r²SCAN+rVV10 run on trigonal KMgSnSbO6 (space group P-3) finished: energy of formation = -2.03 eV per atom